Formula; Case; Functional; Remark; Nuclear quadrupole coupling constant C_Q of ¹⁷O [MHz]; EFG asymmetry parameter η
amorphous In-Ga oxide (In:Ga = 1:1); "O atom (bonded to 2 In and 1 Ga; 3.82 Å from the defect) at interstitial H (charge -1; as a hydroxyl; nearest metals Ga at 2.4 Å, Ga at 2.6 Å, Ga at 2.6 Å, In at 2.7 Å and In at 3.4 Å)"; r2SCAN; "such values missed their lab check; a learned potential made the glass; metals trap two of the electrons, and in HSE06 such forms are almost never as stable as charge +1"; 3.86; 0.24